Task: estimate the DFT-PBEsol result for Ge substituting for Ga in Hf3Ta2Ga3 (P63/mcm) (1 in 12).
Answer: density of states within about 0.4 eV of the Fermi level 0.508 states/eV per atom

Q: What does SG4 give for a HfSc₅N₄(100) slab (C2/m) (6.7-Å-thick slab)?
A: The calculated band gap is 0.00 eV.

Q: What does SCAN+rVV10 give for a sheet of CaTlTeI (R3m) (1 layer)?
A: The formation energy is -1.25 eV per atom.

Q: What does optB88-vdW give for V_Sb (q = 0) (5-fold site) in CaSb₃ (C2/m) (antimony-rich, 32 atoms/cell) (remark: doubtful: it includes the strain energy of another functional's geometry)?
A: The formation energy is 0.56 eV.

Q: What does DFT-HSE06 give for Ga₂MgCa₅ (Fmmm)?
A: The density of states within about 0.4 eV of the Fermi level is 0.676 states/eV per atom.

Q: What does DFT (LDA) give for an o-hafnium oxide(110) slab (Pca2₁) (7.2-Å-thick slab)?
A: The electron affinity is 2.11 eV.
In experiments on HfO2 (phase not stated), the electron affinity is 2.7 eV.

Task: estimate the N12 result for V_Ag (q = 0) in AgYSeTe (Cmm2) (supercell size: 32 atoms).
Answer: calculated widest gap near the Fermi level 0.694 eV and calculated gap between filled and empty levels 0.000 eV

Task: estimate the DFT-PBEsol result for a (110) film of LaYRuCu (about 7 Å thick).
Answer: work function 3.25 eV

Q: What does DFT-PBEsol give for Ni substituting for Cu (4-fold site) in Sr3Cu9Al2 (C2/m) (1 in 18)?
A: The substitution energy is -0.14 eV.

Task: estimate the rVV10 result for a sheet of MgSb2F8 (C2/m) (2 layers) (remark: doubtful).
Answer: electron effective mass 3.31 electron masses

Task: estimate the DFT-PBEsol result for a CuPt₃Mn(001) slab (Cmcm) (3.9-Å-thick slab) (remark: not the ground state).
Answer: surface energy 2.31 J/m²

Q: What does rev-vdW-DF2 give for Sn_S (q = 0) (site 1 of 2) in Pt₃SnS₄Se₄ (P-3m1) (supercell size: 36 atoms)?
A: The calculated gap between filled and empty levels is 0.000 eV.

Task: estimate the OFR2 result for a GaCuSrN(100) slab (P4/nmm) (15.0-Å-thick slab) (remark: doubtful: it includes the strain energy of another functional's geometry).
Answer: surface energy 1.05 J/m²

Task: estimate the vdW-DF result for Cᵢ (q = 0) in Cu₁₂Ca (C2/m) (supercell size: 26 atoms).
Answer: density of states within about 0.4 eV of the Fermi level 0.327 states/eV per atom

Q: What does DFT-r2SCAN give for Mg substituting for Cu (site 2 of 2) in Co3AgCu (Pm) (1 in 8)?
A: The density of states within about 0.4 eV of the Fermi level is 0.683 states/eV per atom, the spin polarisation near the Fermi level is -60.18 %, the net spin moment of the cell is 44.3 μB and the largest spin moment on one atom is 2.030 μB.

Task: estimate the DFT-r2SCAN result for Al_Fe (q = 0) in AlFeGe (I4mm) (supercell size: 27 atoms).
Answer: net spin moment of the cell 10 μB and largest spin moment on one atom 1.578 μB

Q: What does DFT-HSE06 give for the (100) surface of KGaPo2 (I4/mcm) (8.7 Å film)?
A: The calculated smallest direct gap is 1.885 eV.

Task: estimate the mBEEF result for Cuᵢ (q = 0) in HgAcO₆I (P312) (supercell size: 27 atoms).
Answer: calculated widest gap near the Fermi level 0.940 eV and calculated gap between filled and empty levels 0.000 eV

Task: estimate the DFT-HSE06 result for Ge_Ni (q = 0) (12-fold site) in Ni₃BaGe₂ (P6₃/mmc) (supercell size: 36 atoms).
Answer: density of states within about 0.4 eV of the Fermi level 0.454 states/eV per atom

Q: What does MACE-MPA-0 (machine-learned potential) give for ScNa₂O₆I (R-3)?
A: The bulk modulus is 100 GPa.

Task: estimate the DFT-HSE06 result for ZnAuAgPd₂ (Cmcm).
Answer: bulk modulus 133 GPa

Q: What does AM05 give for V_Nb (q = 0) (next to 1 Nb and 7 Ta) in Nb₃Ta₄ (R-3m) (supercell size: 28 atoms)?
A: The density of states within about 0.4 eV of the Fermi level is 1.269 states/eV per atom.

Q: What does AM05 give for NiTi₂ZrSi₄ (Pm)?
A: The density of states within about 0.4 eV of the Fermi level is 0.597 states/eV per atom.

Q: What does DFT-r2SCAN give for the (11-20) surface of Cs4HgP2 (R-3m) (6.1 Å film)?
A: The surface energy is 0.18 J/m².